First-principles data

r²SCAN+rVV10 run on monoclinic Nb2O5(100) with a trigonal CaMg2Sb2(10-11) overlayer finished: interface separation energy = 0.987 J/m^2, minimum atom–atom distance between film and substrate = 2.05 Å, interface dipole (ID) = -0.951 eV